DFT results

r2SCAN meta-GGA gives Ba₂MnNiAs₂N in P1 (120° spiral magnetic order) (remark: doubtful) an E − E(FM start) of 125.4 meV per Mn atom.
HSE06 hybrid DFT gives MnZn₃Te₄ in R3m (UUD spin structure) (remark: doubtful: the k-mesh, or the interpolation on it, may be too coarse) an E − E(FM start) of -6.189 meV per Mn atom.
DFT (PBEsol) predicts that Mn₄SnSb₃ in P6̄m2 (UUD spin structure) (remark: doubtful) has an E − E(FM start) of 54.78 meV per Mn atom.
HSE06 hybrid DFT predicts that LaMnGe in Pmmn (90° spiral magnetic order) (remark: doubtful: it includes the strain energy of another functional's geometry) has an E − E(FM start) of -267.3 meV per Mn atom.
DFT (PBEsol) gives Ba₂PbMnO₆ in P3̄m1 (120° spiral magnetic order) (remark: doubtful) an E − E(FM start) of -34.26 meV per Mn atom.
r2SCAN meta-GGA gives Mn₃Pt in Pm3̄m (UUD spin structure) (remark: doubtful) an E − E(FM start) of -177.7 meV per Mn atom.
DFT-LDA predicts that TaMnRhPt in Pmmm (UUD spin structure) (remark: doubtful) has an E − E(FM start) of 46.60 meV per Mn atom.
r2SCAN meta-GGA predicts that ZrMn₄In in F4̄3m (up-up-down-down antiferromagnetic order) (remark: doubtful) has an E − E(FM start) of 27.57 meV per Mn atom.
DFT (PBEsol) gives MnNi₃Ga₂ in P3̄m1 (120° spiral magnetic order) (remark: doubtful) an E − E(FM start) of 7.580 meV per Mn atom.
WC gives Y₃Ni₂MnAl₃ in P6̄2m (UUD spin structure) (remark: doubtful) an E − E(FM start) of -16.30 meV per Mn atom.
r2SCAN+rVV10 gives Ge₂MnSe₄ in C2/m (UUD spin structure) (remark: doubtful) an E − E(FM start) of 70.32 meV per Mn atom.
BLYP gives TiMnRuAl in F4̄3m (tetrahedral magnetic structure) (remark: doubtful: it includes the strain energy of another functional's geometry) an E − E(FM start) of 79.03 meV per Mn atom.